Simulation summary

Q: What does ωB97M-V//ωB97X-D3(BJ) give for gaseous Cu(CH3O)(dmap) (dmap: 1-dimethylamino-2-propoxide)?
A: The GS spin multiplicity is 2.

Q: What does PBEsol on r2SCAN geometries give for interstitial O (1.3 Å outside the electrode's outer plane; nearest its centre are O at 0.0 Å, W at 2.0 Å and W at 2.1 Å) in a stack of W(110)/a-HfO₂/W(110) (+6.2 O/nm²) (remark: atoms' shifts narrowly missed their lab check; one small model of the interface; the stack has a lower, rebuilt form; includes a wider rearrangement of the stack)?
A: The defect-induced initial-state W 4f core-level shift for one atom 2.0 Å from the defect center is 0.27 eV, the defect-induced chemical shift of the tungsten 4f binding energy (initial state, one atom, lower-valued of 2 environments at 2.1 Å from the defect centre) is 0.28 eV, the initial-state W 4f core-level shift (CLS) in binding energy due to the defect for a single atom at 2.1 Å from its centre (higher in value of 2 inequivalent sites there) is 0.46 eV, the defect-induced initial-state O 1s core-level shift for one atom 2.6 Å from the defect center is 0.46 eV, the defect-induced initial-state O 1s core-level shift for one atom 2.7 Å from the defect center is 0.01 eV and the defect-induced initial-state O 1s core-level shift for one atom 2.8 Å from the defect center is 0.04 eV.

Task: estimate the HSE06 ΔSCF result for an O atom (bonded to 2 Hf at 1.91 to 1.98 Å with an angle of 119°; 2.3 Å from the defect's centre; 0.2 Å into the amorphous SiO2 from the interface) at interstitial H (charge -1; 2.5 Å into the amorphous SiO2 from the interface) in a stack of a-Hf₀.₅Zr₀.₅O₂ on a-SiO₂ (remark: atoms' shifts narrowly missed their lab check; one small model of the interface).
Answer: ΔBE (O 1s, same atom, with defect minus without) -2.01 eV

Q: What does r2SCAN+rVV10 give for the reaction Si-H + HBr → Si-Br + H2 of one molecule with one Si-H bond in hydrogenated amorphous silicon (a-Si:H) containing 10% hydrogen (H₁₂Si₁₀₈ supercell) (at one 1.49 Å bond picked for a low transition state, with the attacked Si bonded to H at 1.49, Si at 2.32, Si at 2.32 and Si at 2.35 Å, and the leaving H to 1 Si) (remark: not checked against measurements; a learned potential made the glass; some cells of the glass have a lower form)?
A: The energy of the molecular precursor state relative to the gas-phase molecule plus the empty glass is -0.11 eV.

Q: What does HSE06 on r2SCAN geometries give for a Ga atom (bonded to 4 O; 3.93 Å from the defect) at interstitial H (charge -1; as H on metal; nearest metals Zn at 1.7 Å, In at 1.9 Å, Zn at 2.5 Å, Ga at 2.9 Å and In at 3.2 Å) in amorphous In-Ga-Zn oxide (In:Ga:Zn = 5:1:3) (remark: such values missed their lab check; a learned potential made the glass; usually not the lowest form at this charge)?
A: The NQCC C_Q for Ga-71 is 21.6 MHz.

Task: estimate the RPBE//rev-vdW-DF2 result for HCOOH(ads) → HCO(ads) + OH(ads) on Rh(211) at an acac precoverage of 1.7 nm⁻² (1.78 nm² cell, acac: acetylacetonate).
Answer: Ea from the adsorbed reactant 0.66 eV and transition-state energy relative to the separately adsorbed products 1.17 eV

Task: estimate the PBEsol on HSE06 geometries result for Ca on Hf's site next to Si on Hf's site in monoclinic HfO2 [P21/c] (charge -1, spin 1/2, about C1 symmetry, nucleus: Ca with 7 O at 2.19 to 2.78 Å, part of the defect, 2.78 Å from the atom with the most spin) (remark: this charge is never the stable one; the isotropic part lacks core polarization).
Answer: isotropic ⁴³Ca hyperfine coupling a -1.79 MHz and anisotropic ⁴³Ca hyperfine constant b (A∥ = a + 2b) -0.47 MHz

Q: What does RPBE//r2SCAN+rVV10 give for HCl/SiO₂(0001) (α-quartz, 7.0 molecules nm⁻² adsorbed on the clean siloxane-bridged surface) (1.44 nm² cell) (remark: a rebuilt layer, which a real surface needn't reach)?
A: The shift of the vacuum level from the unmodified surface, relative to the potential deep in the slab is -0.36 eV.